DFT results

crystal  system  functional  remark  result
Si(100)-(2×1) with H-Si-Si-H surface dimers (one H per dimer atom)  reaction Si-H* + TiI4 → Si-I* + TiHI3, A = 1.18 nm² per cell  r2SCAN+rVV10  this method missed its lab check on barriers  reaction barrier from the adsorbed state 1.06 eV; E<sub>TS</sub> relative to the separated reactants 0.61 eV
α-cristobalite SiO<sub>2</sub>(101) with an F coverage of 4.9 nm⁻²  ligand transfer F* + Si(CH3)4 → CH3* + SiF(CH3)3, which hands CH3 to a top Si atom (originally bonded to 3 O and 1 F), surface area of 1.63 nm² per cell  RPBE//r2SCAN+rVV10  r2SCAN+rVV10 missed its lab check on barriers  energy barrier from the adsorbed state 2.92 eV; transition state energy with respect to the separated reactants 3.16 eV; reverse activation barrier relative to the adsorbed products 3.18 eV; max_(i<j) (E<sub>j</sub> − E<sub>i</sub>) along the reaction path, including desorption 3.16 eV